| Formula | Space group | Method | Energy by which the lowest direct gap exceeds the band gap with the DD-r2SCANH functional [eV] |
|---|---|---|---|
| RuIn3 | P42/mnm | DD-r2SCANH with spin-orbit coupling | 0.43 |
| SrGe2O5 | Cmce | DD-r2SCANH with spin-orbit coupling | 0.00 |